{"compound": "zinc blende AlN doped with 16.7% La on the cation sites", "system": "stress-free, one quasi-random Al40La8N48 cell", "method": "GGA-PBEsol", "remark": "not checked against measurements", "energy difference from the wurtzite phase, E − E_wurtzite [meV per formula unit]": -43.6}
{"compound": "amorphous oxide of In and Zn in the atomic ratio 1:1", "system": "In atom (bonded to 6 O at 2.05 to 2.41 Å), defect-free, quenched sample 1", "method": "r2SCAN with semicore states", "remark": "such values missed their lab check, which had only other elements; a learned potential made the glass", "C_Q (e²qQ/h) of ¹¹⁵In [MHz]": 350}
{"compound": "an isolated pair of neutral Mn and Ge atoms", "system": "lowest electronic state found, classical scattering by the repulsive part of the potential, by centre-of-mass energy", "method": "scalar-relativistic PBE0", "remark": "not checked against measurements", "σm at 100 eV [Å²]": 3.67, "σm at 300 eV [Å²]": 2.24, "σm at 1000 eV [Å²]": 1.15, "σm at 3000 eV [Å²]": 0.587}
{"compound": "free-standing (001) slab of monoclinic (P21/c) HfO2 with 6 cation layers", "system": "2×1 cell, bare, doped with 1 Si for Hf per 53 Å² cell, dopants in the middle layers", "method": "PBEsol on r2SCAN+rVV10 geometries", "remark": "not checked against measurements", "energy to dissolve Si, consuming low cristobalite and producing monoclinic HfO2 [eV per Si]": 1.483, "abs. change in face-to-face E_vac offset (doped vs. undoped) [eV]": 0.11}
{"compound": "reaction of HBr with In(OH)2(H2O)–PH2 (model compound for InP) that cleaves the In–P linkage in aqueous solution", "system": "3 further explicit waters, etchant at 1 mol/L, its parts already together, a path on which the metal first binds the new group", "method": "DLPNO-CCSD(T)/CBS//B3LYP-D4 plus ωB97M-V/SMD solvation", "remark": "this method missed its lab check; includes the metal's uptake of water; the metal may hold too few waters", "ΔG of the reactant complex vs. separated reactants (25 °C) [kJ mol⁻¹]": -51.4, "G(TS1) − G(separated reactants) for In–Br formation at 25 °C [kJ mol⁻¹]": -33.8, "Gibbs energy with respect to the infinitely separated reactants of the intermediate with the bond intact and a new group other than water coordinated to the metal at 25 °C [kJ mol⁻¹]": -66.3, "Gibbs energy of the second transition state relative to the separated reactants (In-O forms, In-P breaks and H transfer, 25 °C) [kJ/mol]": 58.4, "Gibbs free energy of the product complex relative to the separated reactants at 25 °C [kJ mol⁻¹]": -44.1}
{"compound": "diamond cubic Si", "space_group": "Fd-3m", "system": "interstitial Rh, charge 0, spin 1/2, about C2v symmetry, nucleus: Si with 4 Si at 2.36 Å, 6.05 Å from the atom with the most spin, mean of 4 alike", "method": "PBEsol on HSE06 geometries", "remark": "not a gapped ground state in this method; sensitive to the k-mesh; the isotropic part lacks core polarization", "²⁹Si a_iso [MHz]": -2.44, "silicon-29 dipolar hyperfine coupling constant (A∥ − A_iso)/2 [MHz]": -0.81}
{"compound": "SiOCH, modeled as methylated amorphous SiO2 with 2.8 Si-CH3 and 1.4 OH per nm²", "system": "reaction O-H* + Si3H8 → O-SiH(SiH3)2* + H2, 1.45 nm² cell", "method": "r2SCAN+rVV10", "remark": "one patch of a glass that a learned potential made; the slab may have a lower form", "H-H separation at the saddle point (bond formed in the reaction) [Å]": 1.18, "dTS(Si–O) of the bond formed in the reaction [Å]": 1.88, "dTS(O–H) of the bond cleaved in the reaction [Å]": 1.11, "dTS(Si–H) of the bond cleaved in the reaction [Å]": 1.73, "lower limit on the imaginary-mode wavenumber at the TS [cm⁻¹]": 1127, "ΔE_ZPE of the transition state with respect to the isolated reactants [eV]": -0.08}
{"compound": "individual Cu atom on the (111) surface of Ni", "method": "r2SCAN+rVV10", "remark": "this method missed its lab check on metal adatoms", "E_ads (vs. isolated atom, negative = bound) [eV]": -3.356}
{"compound": "cubic GaAs", "system": "H atom occupying an As lattice site (HAs), charge -2, H relaxed off the site, like an interstitial beside a vacancy, no free-carrier scattering, 1e20 defects/cm³", "method": "PBEsol (partly with r2SCAN force constants) + T-matrix and Boltzmann transport", "remark": "the same calculation in r2SCAN missed its lab check on dopants that give free carriers; may not be converged in the phonon mesh; from a small supercell, whose images affect the defect strongly; rough, as an atom is too loosely held to be harmonic; rough, as it relaxed to another structure than r2SCAN's; that move may be an artifact of one k-point; rough, as its distortion may be an artifact of one k-point", "phonon thermal conductivity at 300 K with the defect's mass mismatch but unchanged force constants [W/m·K]": 30.3}
{"compound": "H at the coincidence-lattice interface between Cu(111) and Si-terminated 3C-SiC(111)", "system": "one solute atom per 0.72 nm², matched at 13:9 surface cells, rotated by 13.9°, SiC strained by -1.4% and -1.4%", "method": "GGA-PBEsol", "remark": "the same calculation in r2SCAN missed its lab check; an idealized interface, with no sites tried inside the SiC; the conductor would break within itself first; includes a transfer of charge that parted faces wouldn't have", "free-surface minus interface segregation energy per solute atom (Rice-Wang, negative = embrittling), with the solute on the SiC fracture surface [eV]": -1.67}
{"compound": "monoclinic ZrO2", "space_group": "No. 14", "system": "native O interstitial (O_i), charge -1, spin 1/2, about C1 symmetry, nucleus: O with 1 O at 2.04 Å and 3 Zr at 2.10 to 2.21 Å, 2.04 Å from the atom with the most spin", "method": "DD-PBE0 on HSE06 geometries", "remark": "this charge is never the stable one", "isotropic ¹⁷O HFCC [MHz]": -49.4, "¹⁷O dipolar hyperfine coupling T (A∥ = a_iso + 2T) [MHz]": -64.6, "CQ(¹⁷O) [MHz]": -4.16, "site spin magnetisation (Voronoi-cell integration) [electrons]": 0.386}
{"compound": "MgO", "space_group": "No. 225", "system": "Se atom occupying an O lattice site (SeO), in the growth that favours it most, with chemical potentials relative to the elements of -0.04 eV for Se and -3.04 eV for O", "method": "r2SCAN with HSE06 band edges", "remark": "an unsure finite-size correction; not checked against measurements", "formation energy in the +4 charge state with the Fermi level at the valence band maximum [eV]": 2.05, "formation energy in the +3 charge state with the Fermi level at the valence band maximum [eV]": 2.42}